Computed values

We ran AM05 on Sr3Au4Al2 [C2/m] and found that its density of states within about 0.4 eV of the Fermi level is 0.535 states/eV per atom.

We ran LDA+U on a (11$\bar{2}$0) slab of KUF$_6$ [R$\bar{3}$] (slab thickness = 11.5 Å) (remark: doubtful: it includes the strain energy of another functional's geometry) and found that its surface energy is 0.1 J/m².

When NiAgCu3 [Cm] is calculated with PET-OMat-S (machine-learned potential), the volume is 13 Å³ per atom.

When IrSnSe [P21/c] is calculated with PBEsol, the mean electron mass is 2.74 electron masses.

When ZnCd$_3$As$_4$O$_{14}$ [P1] is calculated with r2SCAN0, the theoretical band gap is 4.8 eV.

We ran r2SCAN+rVV10 on a neutral Co vacancy in LaCoN3 [P-1] (30-atom cell) and found that its net spin moment of the cell is 1 μB and its largest spin moment on one atom is 1.183 μB.

When MgZn$_5$O$_6$ [P$\bar{4}$m2] is calculated with r2SCANh, the theoretical widest gap near the Fermi level is 2.366 eV and the theoretical gap between filled and empty levels is 2.366 eV.

When Sc$_6$Zn$_6$SnSi$_2$ [C2/m] is calculated with LDA, the energy of formation is -0.5 eV per atom.

When Cr$_2$MoAu$_{12}$ [I4/m] is calculated with r2SCAN-L, the theoretical band gap is 0.0 eV.

We ran PBEsol on an Al-on-Co substitution in cobalt distannide (CoSn$_2$) [I4/mcm] (substitution level 1/8) and found that its density of states within about 0.4 eV of the Fermi level is 0.553 states/eV per atom.

We ran PBEsol on a (101) slab of V$_8$Au [I4/mmm] (slab thickness = 8.7 Å) and found that its density of states within about 0.2 eV of the Fermi level is 1.411 states/eV per atom.

We ran HSE06 on a (100) slab of MgTaGe [P4/nmm] (slab thickness = 11.9 Å) and found that its work function is 4.2 eV.